DFT results

We ran r2SCAN+U on Li4Fe3Cr3Sb2O16 (Cm) and found that its shear modulus is 82 GPa and its Young's modulus is 210 GPa. In the lab, Ca2SiO4 (phase not stated) shows a Young's modulus of 140 GPa. When gamma-Ca2SiO4 is calculated with DFT (r2SCAN), the shear modulus is 53 GPa and the Young's modulus is 135 GPa.